First-principles data

| Compound | Case | Method | Normal stress at 0% strain [GPa] | Normal stress at 3% strain [GPa] | Normal stress at 6% strain [GPa] | Normal stress at 9% strain [GPa] | Normal stress at 12% strain [GPa] | Normal stress at 15% strain [GPa] |
|---|---|---|---|---|---|---|---|---|
| a perfect crystal of fcc Cu | pulled normal to (117) at 0 K with the lateral lattice held and no shear, in its smallest cell, which allows no slip, tension positive | DFT-r2SCAN | 0.0 | 5.4 | 10.1 | 14.1 | 17.2 | 19.9 |